With r2SCAN+rVV10, we obtain for the reaction HfCl4 → HfCl3* + Cl* at a full inhibitor layer of acetylacetone (enol) (bound by Hacac + OH* → C5H7O2* + H2O; 2.8 per nm²) on Cu₂O(100) with 5.6 bridging OH/nm² (model of native copper oxide) (surface cell area 1.43 nm²) (remark: not checked against measurements; in the adsorbed product the ligand only bridges to the surface) a final-state energy with products adsorbed, relative to reactants at infinite separation of -1.11 eV.

Calculations on the dissociation of adsorbed SiH into adsorbed H and Si on Mo(110) with 10.7 preadsorbed F atoms per nm² (supercell area of 1.12 nm²) with RPBE//rev-vdW-DF2 (remark: not checked against measurements; the layer rearranges into a higher form than its reference, and a lower one may exist; the layer has a lower arrangement that the search missed) yield a reaction energy relative to isolated adsorbed species, without coadsorbate interactions of -0.12 eV.

Calculations on the reaction H* + H* → H2(g) (recombinative desorption) at the two atoms of one dimer (Si-H and Si-H) on strained Si₀.₇₅Ge₀.₂₅(001)-(2×1):H, lattice-matched in plane to Si (strain −1.0%) (2.36 nm² supercell) with HSE06-D3(BJ)//r2SCAN+rVV10 (remark: not checked against measurements; one random arrangement of the alloy) yield a reaction energy ΔE_r to the isolated products of 2.16 eV, a pre-desorption reaction energy (to adsorbed products) of 2.08 eV and a desorption energy of the gaseous product of 0.08 eV.

Calculations on the reaction SiHOC(CF3)(CHC(CF3)(O))* → SiOC(CF3)(CHC(CF3)(O))* + H* on Ir(111) with RPBE//rev-vdW-DF2 (remark: not checked against measurements) yield a reaction energy relative to isolated adsorbed species, without coadsorbate interactions of -0.11 eV.

Calculations on chlorine transfer from adsorbed MoCl₃ to the Si-terminated (101̄1) surface of hexagonal MoSi₂ to form adsorbed MoCl₂ with r2SCAN+rVV10//rev-vdW-DF2 (remark: this method puts whole depositions too far uphill; the surface itself rearranges; a bond is so stretched that an adsorbate may be little more than its pieces) yield a reaction energy relative to isolated adsorbed species, without coadsorbate interactions of -0.90 eV.

Calculations on the SiBr* + H* → HBr* + Si* step on the Si-terminated (110) facet of Mo₃Si with r2SCAN+rVV10//rev-vdW-DF2 (remark: not checked against measurements) yield a reaction energy relative to isolated adsorbed species, without coadsorbate interactions of 0.82 eV.

With rev-vdW-DF2, we obtain for Ti(C₂H₅)I₃ dissociation into TiI₃ and C₂H₅ on the Al-terminated (110) surface of γ-TiAl (remark: this method puts whole depositions too far uphill) a reaction energy relative to isolated adsorbed species, without coadsorbate interactions of 0.14 eV.

With optB88-vdW//rev-vdW-DF2, we obtain for *SiCl₃OCH(CH₂N(CH₃)₂)(CH₃) → *SiCl₂OCH(CH₂N(CH₃)₂)(CH₃) + *Cl on NiSi(111) (Ni/Si-term.) (remark: not checked against measurements) a reaction energy relative to isolated adsorbed species, without coadsorbate interactions of -1.10 eV.

With RPBE//r2SCAN+rVV10, we obtain for the reaction benzaldehyde → C7H5O* + H* (by C-H scission) on clean (0001) facet of Ru (surface cell area 1.01 nm²) (remark: not checked against measurements) a final-state energy with products adsorbed, relative to reactants at infinite separation of -1.07 eV.

Calculations on the reaction O-H* + HfCpCl3 → O-Hf(C5H5)Cl2* + HCl (HfCpCl3 = trichloro(cyclopentadienyl)hafnium) at a full inhibitor layer of acetic acid (bound by AcOH + OH* → C2H3O2* + H2O; 3.4 per nm²) on amorphous SiO₂ film surface with an areal OH density of 4.1/nm² (surface cell area 1.45 nm²) with rev-vdW-DF2//r2SCAN+rVV10 (remark: not checked against measurements; one patch of a glass that a learned potential made; the separated products may be too high; the slab has a lower form) yield a reaction energy including product desorption, relative to the separated reactants of 0.43 eV.

With r2SCAN on r2SCAN+rVV10 geometries, we obtain for the reaction Si-CH3 + H2O → Si-OH + CH4 of one molecule with one Si-CH3 bond in amorphous SiC:H with a hydrogen content of 42 at.% (simulation cell Si₄₀C₄₄H₆₀) (for cleavage of one typical Si–C bond of length 1.89 Å, Si center bound to 4 C, departing C bound to 3 H and 1 Si, angles at C of 104°, 109° and 122° to the bond) (remark: the same calculation in r2SCAN+rVV10 missed its lab check on reaction energies; the glass is a bond-switching model) an energy change on reaction (starting from the free gas and the empty glass, by-product lost to the gas phase, negative if energetically favoured) of -1.42 eV.

Calculations on CH₃NCCH₂_ad → CH₃NCCH_ad + H_ad on the (010) facet of ScSi terminated by both Sc and Si (axis lengths c < a < b) with rev-vdW-DF2 (remark: not checked against measurements) yield a reaction energy relative to isolated adsorbed species, without coadsorbate interactions of -0.14 eV.